| formula | space group | functional | electrons per atom (filled shells, Sn 5p) | band centre from the Fermi level (filled shells, Sn 5p) [eV] | electrons per atom (filled shells, Sb 5s) | band centre from the Fermi level (filled shells, Sb 5s) [eV] | electrons per atom (filled shells, Sb 5p) | band centre from the Fermi level (filled shells, Sb 5p) [eV] |
|---|---|---|---|---|---|---|---|---|
| BaCuSnSb | Cmcm | r²SCAN+rVV10 | 3.2 | -2.56 | 1.7 | -9.51 | 4.0 | -2.87 |